DFT results

formula	symmetry	functional	mean distance from Ba to its 14 nearest neighbours [Å]	mean distance from Eu to its 14 nearest neighbours [Å]
Al3Cu6EuBa2	#12	DFT (PBEsol)	3.461	3.442